Calculated properties

Compound & Symmetry & Case & Method & Remark & Result & experiment \\
\hline
hexagonal tantalum diboride & - & - & PBEsol & doubtful: two programs disagree under PBEsol & electron-phonon resistivity at 300 K 9.5 μΩ·cm & resistivity = 14 μΩ cm (298 K, probably sintered sample) \\
SrZn$_{2}$Ag$_{3}$ & P6/mmm, hexagonal & - & HSE06 & doubtful: it includes the strain energy of another functional's geometry & formation energy per atom -0.21 eV per atom & - \\
Cu3In & Pm-3m & on the lattice of Cu3Al & r2SCAN & - & average nearest-neighbor distance ⟨d$_{NN}$⟩ 2.576 Å; average In-site bond length (12 nearest neighbors) 2.576 Å & - \\
GaAlNP & R3m & - & LDA & - & bulk modulus B$_{0}$ 113 GPa & - \\
spinel dimagnesium silicate & - & +3% [111] uniaxial strain & rigid-ion Morse (force field) & - & strain-induced change in total energy 7.182 meV/atom; uniaxial stress (tension positive) 7.941 GPa & - \\
SrNiRuGe$_{2}$ & I$\bar{4}$m2, tetragonal & -1.5% (001) biaxial strain & HSE06 & without LO-TO splitting & highest phonon wavenumber at q = 0 (without LO–TO splitting) 299 1/cm & - \\
GePb2Si2C4Sn & P1 & +1% uniaxial strain along [001], other dimensions held & DD-PBE0 & - & computed min. direct gap 0.886 eV & - \\
NbRu2Al & Fm-3m & +1.5% biaxial strain in the (001) plane & r2SCAN+D3(BJ) & - & computed band gap 0.00 eV & - \\